Calculated properties

With transition-state theory on r2SCAN+rVV10 (no better than guessing on published processes), we obtain for the initial uptake of HfCl4 after the inhibitor aniline (100 Pa; a layer with a one-molecule gap in each cell wherever it stays) on bare C54-TiSi2(001) versus amorphous SiO2 with 4.1 OH per nm² (precursor at 10 Pa) (remark: this method missed its lab check on sticking probabilities; first steps on ideal surfaces, not a film's selectivity; one patch of a glass that a learned potential made; the limits are for a further step that takes 1 s or no time; the slab has a lower form; this approach missed its lab check on selectivity; uptake on TiSi2(001) is rough) a lower-bound log₁₀ uptake-rate ratio, TiSi$_{2}$(001)/SiO$_{2}$, at 150 °C of -11.1, a lower-bound log₁₀ uptake-rate ratio, TiSi$_{2}$(001)/SiO$_{2}$, at 250 °C of -12.4, a lower-bound log₁₀ uptake-rate ratio, TiSi$_{2}$(001)/SiO$_{2}$, at 350 °C of -13.2, an upper limit of log10 of the uptake rate on TiSi$_{2}$(001) over that on SiO$_{2}$ at 150 °C of -3.6, an upper limit of log10 of the uptake rate on TiSi$_{2}$(001) over that on SiO$_{2}$ at 250 °C of -3.8 and an upper limit of log10 of the uptake rate on TiSi$_{2}$(001) over that on SiO$_{2}$ at 350 °C of -3.8.